| Compound | Symmetry | Method | Relative energy vs. the Ima2 polymorph [meV/atom] |
|---|---|---|---|
| fluorite-type SiO2 | Fm-3m | DFT (PBEsol) | 1117 |